Computed values

r2SCAN+rVV10 run on intermetallic NiPdCu4Zn6 (I4/mmm) finished: volume per atom = 12.4 A^3/atom
MACE-MPA-0 (machine-learned potential) run on Br2CuFeI2 (P1), ε_biax = +1% in the (001) plane finished: volume per atom = 37.5 A^3/atom
MACE-MPA-0 (machine-learned potential) run on intermetallic Ni3AuSn2 (P63/mmc), ε_biax = +1.5% in the (0001) plane finished: volume per atom = 17.3 A^3/atom
r²SCAN run on Pb3Hg2S4Te (Imm2) finished: volume per atom = 33.6 A^3/atom
PET-OMAD-S (machine-learned potential) run on Pt2CoPdNi4Si4 (Fmm2) finished: volume per atom = 12.1 A^3/atom
PBEsol run on intermetallic VCo5Ga6 (Immm), ε_biax = +3% in the (010) plane finished: volume per atom = 12.2 A^3/atom
rev-vdW-DF2 run on TiSnPtSe6 (titanium tin platinum selenide) (P3m1) finished: volume per atom = 23.0 A^3/atom
r2SCAN+D3(BJ) run on HfSnS4 (hafnium tin sulfide) (C2/m) finished: volume per atom = 23.0 A^3/atom